Calculated properties

| Crystal | Symmetry | Theory | Remark | Electron effective mass m* [m_0] |
|---|---|---|---|---|
| LiZrPdGa | F$\bar{4}$3m | PBEsol+SOC | - | 1.13 |
| Ca2ZnO3 | C2/m | DFT-PBEsol | - | 0.34 |
| MgZnGeS$_4$ | I$\bar{4}$ | vdW-DF-cx | - | 0.27 |
| HfSnSSe3 | P3m1 | r2SCAN+D3(BJ) | - | 0.41 |
| NbOI$_2$ | C2/m | r2SCAN+D3(BJ) | doubtful | 0.54 |
| KGaGe | P6$_3$/mmc | DFT-HSE06 | - | 0.32 |
| B5N4P | I-4 | DFT-HSE06 | doubtful | 0.35 |
| ordered CaIn$_{1.5}$Ga$_{0.5}$Te$_4$ | Pm | DFT-r2SCAN | - | 0.29 |